Calculated properties

At the rev-vdW-DF2 level, one molybdenum atom incorporated on the tantalum sublattice of TaSi₂ at 4.2 Å below the silicon-terminated (101̄2) face shows a shortest Mo–Ta distance of 3.21 Å.